Computed values

r2SCAN+D4 gives Bi$_{2}$GeTe$_{4}$ in No. 166 a surface V_Te formation energy of 1.60 eV.
r2SCAN+D4 predicts that GeAs$_{4}$Te$_{7}$ in No. 164 has a surface V_Te formation energy of 1.12 eV.